Simulation summary

Q: What does r2SCAN meta-GGA give for Mg4GaSn2 in I4/mmm, #139?
A: The per-atom electron population of the occupied Sn(5p) states is 3.8 and the band center ε_5p − E_F of occupied Sn states is -2.63 eV.

Task: estimate the r2SCAN+rVV10 result for 2H-vanadium diselenide.
Answer: per-atom electron population of the occupied V(3d) states 3.8, occupied V 3d band center relative to the valence band maximum -2.18 eV, per-atom electron population of the occupied Se(4p) states 4.4 and occupied Se 4p band center relative to the valence band maximum -3.04 eV

Task: estimate the r2SCAN meta-GGA result for YCo3Ga2 in Cmmm.
Answer: per-atom electron population of the occupied Y(4d) states 2.2, band center ε_4d − E_F of occupied Y states -2.25 eV, per-atom electron population of the occupied Co(3d) states 7.8, band center ε_3d − E_F of occupied Co states -1.98 eV, per-atom electron population of the occupied Ga(4s) states 1.2 and band center ε_4s − E_F of occupied Ga states -7.07 eV

Task: estimate the r2SCAN meta-GGA result for CaPdGa2Ge in Imm2.
Answer: per-atom electron population of the occupied Ge(4s) states 1.3, band center ε_4s − E_F of occupied Ge states -9.07 eV, per-atom electron population of the occupied Ge(4p) states 3.2 and band center ε_4p − E_F of occupied Ge states -3.19 eV

Task: estimate the r2SCAN+U result for Cs2Co(SO4)2·6H2O in P21/c, #14.
Answer: per-atom electron population of the occupied Cs(5p) states 6.0, occupied Cs 5p band center relative to the valence band maximum -6.35 eV, per-atom electron population of the occupied Co(3d) states 7.2, occupied Co 3d band center relative to the valence band maximum -1.95 eV, per-atom electron population of the occupied H(1s) states 0.4 and occupied H 1s band center relative to the valence band maximum -7.57 eV

Q: What does r2SCAN+U give for CuZnGe2O6 in C2/c?
A: The per-atom electron population of the occupied Cu(3d) states is 9.2, the occupied Cu 3d band center relative to the valence band maximum is -3.21 eV, the per-atom electron population of the occupied Zn(3d) states is 9.9, the occupied Zn 3d band center relative to the valence band maximum is -3.83 eV, the per-atom electron population of the occupied Ge(4s) states is 0.5 and the occupied Ge 4s band center relative to the valence band maximum is -7.71 eV.

Q: What does r2SCAN meta-GGA give for AgSb3S5 in C2/m, #12?
A: The per-atom electron population of the occupied Ag(4d) states is 9.8, the occupied Ag 4d band center relative to the valence band maximum is -3.59 eV, the per-atom electron population of the occupied Sb(5s) states is 1.9, the occupied Sb 5s band center relative to the valence band maximum is -8.65 eV, the per-atom electron population of the occupied Sb(5p) states is 2.3 and the per-atom electron population of the occupied S(3p) states is 4.6.

Task: estimate the r2SCAN meta-GGA result for BaSc4S6 in Cmcm.
Answer: per-atom electron population of the occupied Ba(5p) states 6.0, band center ε_5p − E_F of occupied Ba states -13.77 eV, per-atom electron population of the occupied Sc(3d) states 1.8, per-atom electron population of the occupied S(3p) states 4.9 and band center ε_3p − E_F of occupied S states -4.53 eV

Q: What does r2SCAN+rVV10 give for Y4SnTe2S in Imma, #74?
A: The per-atom electron population of the occupied Y(4d) states is 2.1, the band center ε_4d − E_F of occupied Y states is -3.17 eV, the per-atom electron population of the occupied Sn(5s) states is 1.3, the band center ε_5s − E_F of occupied Sn states is -7.72 eV, the per-atom electron population of the occupied Sn(5p) states is 3.2 and the band center ε_5p − E_F of occupied Sn states is -2.00 eV.

Q: What does r2SCAN meta-GGA give for Ta2BP in P63/mmc, #194?
A: The per-atom electron population of the occupied Ta(5d) states is 4.0, the band center ε_5d − E_F of occupied Ta states is -3.48 eV, the per-atom electron population of the occupied B(2p) states is 2.6, the band center ε_2p − E_F of occupied B states is -3.42 eV, the per-atom electron population of the occupied P(3p) states is 3.6 and the band center ε_3p − E_F of occupied P states is -4.20 eV.

Task: estimate the r2SCAN meta-GGA result for Ca3Ga2Ge2 in Immm, #71.
Answer: per-atom electron population of the occupied Ga(4s) states 1.1, band center ε_4s − E_F of occupied Ga states -7.13 eV, per-atom electron population of the occupied Ga(4p) states 2.6, band center ε_4p − E_F of occupied Ga states -3.07 eV, per-atom electron population of the occupied Ge(4s) states 1.5 and band center ε_4s − E_F of occupied Ge states -8.52 eV

Task: estimate the r2SCAN+U result for LaNp4O12 in P-1, #2.
Answer: per-atom electron population of the occupied Np(5f) states 3.6, occupied Np 5f band center relative to the valence band maximum -1.58 eV, per-atom electron population of the occupied O(2p) states 4.5 and occupied O 2p band center relative to the valence band maximum -2.84 eV